First-principles data

When the etch step (*N)HfF3 + HCl(g) → *NH + HfClF3(g) (HCl breaking the last Hf-N back bond; once the site has reacted with 2 HF; Hf in place of the reacting Si atom; the site also has a dative bond to *NH2) on NH2/NH-terminated β-Si3N4(0001) (6.0 and 6.0 nm⁻², respectively) (1.50 nm² cell) is calculated with ωB97M-V//r²SCAN+rVV10 (remark: not checked against measurements), the E_rxn, isolated reactants to isolated products is 0.76 eV, the energy change from the separated reactants to the products as adsorbed, desorption not included is -1.57 eV and the E_des(product) is 2.33 eV.
When a F interstitial next to a S dopant on a C site in 4H-SiC (No. 186) (4H polytype, charge 0, Cs symmetry, atom: the defect's F, with 3 Si, 1 S and 4 C as neighbours) is calculated with PBEsol at r²SCAN's lattice, the ω_E (stiffest axis, all other atoms clamped) is 450 cm^-1.